Computed values

Task: estimate the SG4 result for La5YSc2O12 (P1).
Answer: alloy formation enthalpy from the R-3 parent compounds Y3ScO6 and La3ScO6 6.517 meV per atom